Task: estimate the HSE06 result for the Al_{Y}–V_{O} complex in cubic Y2O3 (space group Ia-3) (lowest formation energy configuration for each q) (remark: the supercell may bias an open shell's anisotropy; not checked against measurements).
Answer: biaxial strain coefficient of the defect formation energy ((001) plane, tensile positive), lowest value over all orientations, charge state +1, Fermi energy at the valence-band edge 122 meV/%, biaxial strain coefficient of the defect formation energy ((001) plane, tensile positive), highest value over all orientations, charge state +1, Fermi energy at the valence-band edge 145 meV/%, dE_f/dε for uniaxial stress ∥ [110] (ε > 0 in tension, q = +1, EF = E_VBM, min. over orientations) 26 meV/% and maximum strain derivative of the defect formation energy over orientations, uniaxial tension along [110], charge state +1, Fermi level at the VBM 74 meV/%

Task: estimate the DD-r2SCAN result for the Hf_{Ga}–V_{Ga} complex in monoclinic Ga2O3 (lowest formation energy configuration for each q) (remark: the supercell may bias an open shell's anisotropy; not checked against measurements).
Answer: formation energy sensitivity to equibiaxial tensile strain in the (001) plane for the defect with charge 0, ∂E_form/∂ε -30 meV/% and strain derivative of the defect formation energy under uniaxial tension along [100], charge state 0 -36 meV/%

Q: What does HSE06 give for the La_{Hf}–W_{Hf} complex in HfZrO4 (space group Pc) (chemically ordered alloy, most stable configuration at every charge state) (remark: the supercell may bias an open shell's anisotropy; not checked against measurements)?
A: The formation energy sensitivity to equibiaxial tensile strain in the (001) plane for the defect with charge 0, ∂E_form/∂ε is -168 meV/% and the strain derivative of the defect formation energy under uniaxial tension along [100], charge state 0 is -46 meV/%.

Q: What does DD-r2SCAN give for the Sc_{Zr}–Ta_{Zr} complex in monoclinic ZrO2 (space group P21/c) (lowest formation energy configuration for each q) (remark: the supercell may bias an open shell's anisotropy; not checked against measurements)?
A: The rate of change of the formation energy with equibiaxial tensile strain in (001), charge -1, Fermi level at the top of the valence band is 27 meV/% and the linear coefficient of E_f(ε) for uniaxial stress in the [100] direction, ε > 0 in tension, charge state -1, εF at the VBM is -35 meV/%.

Task: estimate the r2SCAN result for the Sr_{Hf}–Cu_{i} complex in monoclinic HfO2 (space group P21/c) (lowest formation energy configuration for each q) (remark: the supercell may bias an open shell's anisotropy; not checked against measurements).
Answer: formation energy sensitivity to equibiaxial tensile strain in the (001) plane for the defect with charge 0, ∂E_form/∂ε -375 meV/% and strain derivative of the defect formation energy under uniaxial tension along [100], charge state 0 -201 meV/%

Task: estimate the r2SCAN result for B on Mg's site next to Na on Mg's site in MgO (space group Fm-3m) (in its lowest form at each charge) (remark: the supercell may bias an open shell's anisotropy; not checked against measurements).
Answer: biaxial strain coefficient of the defect formation energy ((001) plane, tensile positive), lowest value over all orientations, charge state -1, Fermi energy at the valence-band edge -99 meV/%, biaxial strain coefficient of the defect formation energy ((001) plane, tensile positive), highest value over all orientations, charge state -1, Fermi energy at the valence-band edge -91 meV/%, dE_f/dε for uniaxial stress ∥ [110] (ε > 0 in tension, q = -1, EF = E_VBM, min. over orientations) -86 meV/% and maximum strain derivative of the defect formation energy over orientations, uniaxial tension along [110], charge state -1, Fermi level at the VBM 0 meV/%

Q: What does HSE06 give for a vacancy of O next to a vacancy of Si in Si2N2O (space group Cmc21) (in its lowest form at each charge) (remark: the spin is unsure; the supercell may bias an open shell's anisotropy; not checked against measurements)?
A: The formation energy sensitivity to equibiaxial tensile strain in the (001) plane for the defect with charge 0, ∂E_form/∂ε is -21 meV/% and the strain derivative of the defect formation energy under uniaxial tension along [100], charge state 0 is 13 meV/%.

Task: estimate the DD-r2SCAN result for the Y_{Ca}–F_{i} complex in CaF2 (space group Fm-3m) (lowest formation energy configuration for each q) (remark: the supercell may bias an open shell's anisotropy; not checked against measurements).
Answer: biaxial strain coefficient of the defect formation energy ((001) plane, tensile positive), lowest value over all orientations, charge state +1, Fermi energy at the valence-band edge -54 meV/%, biaxial strain coefficient of the defect formation energy ((001) plane, tensile positive), highest value over all orientations, charge state +1, Fermi energy at the valence-band edge -48 meV/%, dE_f/dε for uniaxial stress ∥ [110] (ε > 0 in tension, q = +1, EF = E_VBM, min. over orientations) -33 meV/% and maximum strain derivative of the defect formation energy over orientations, uniaxial tension along [110], charge state +1, Fermi level at the VBM 6 meV/%

Q: What does HSE06 give for the C_{Al}–La_{Al} complex in α-Al2O3 (lowest formation energy configuration for each q) (remark: the supercell may bias an open shell's anisotropy; not checked against measurements)?
A: The formation energy sensitivity to equibiaxial tensile strain in the (001) plane for the defect with charge 0, ∂E_form/∂ε is -694 meV/%, the minimum ∂E_form/∂ε over orientations, uniaxial tension along [100] with lateral relaxation, charge state 0 is -346 meV/% and the rate of change of the formation energy with uniaxial-stress tensile strain along [100], q = 0, highest value over orientations is -176 meV/%.

Task: estimate the r2SCAN result for the B_{Si}–Hf_{Si} complex in low quartz (SiO2) (lowest formation energy configuration for each q) (remark: the supercell may bias an open shell's anisotropy; not checked against measurements).
Answer: formation energy sensitivity to equibiaxial tensile strain in the (001) plane for the defect with charge 0, ∂E_form/∂ε -22 meV/%, minimum ∂E_form/∂ε over orientations, uniaxial tension along [100] with lateral relaxation, charge state 0 -42 meV/% and rate of change of the formation energy with uniaxial-stress tensile strain along [100], q = 0, highest value over orientations 49 meV/%

Q: What does HSE06 give for Re on Sn's site in rutile SnO2 (space group P42/mnm) (in its lowest form at each charge) (remark: the supercell may bias an open shell's anisotropy; not checked against measurements)?
A: The formation energy sensitivity to equibiaxial tensile strain in the (001) plane for the defect with charge 0, ∂E_form/∂ε is 41 meV/% and the strain derivative of the defect formation energy under uniaxial tension along [100], charge state 0 is 9 meV/%.

Q: What does HSE06 give for the Al_{In}–Mo_{In} complex in bixbyite In2O3 (space group Ia-3) (lowest formation energy configuration for each q) (remark: not checked against measurements)?
A: The biaxial strain coefficient of the defect formation energy ((001) plane, tensile positive), lowest value over all orientations, charge state +3, Fermi energy at the valence-band edge is 88 meV/%, the biaxial strain coefficient of the defect formation energy ((001) plane, tensile positive), highest value over all orientations, charge state +3, Fermi energy at the valence-band edge is 122 meV/%, the dE_f/dε for uniaxial stress ∥ [110] (ε > 0 in tension, q = +3, EF = E_VBM, min. over orientations) is 9 meV/% and the maximum strain derivative of the defect formation energy over orientations, uniaxial tension along [110], charge state +3, Fermi level at the VBM is 73 meV/%.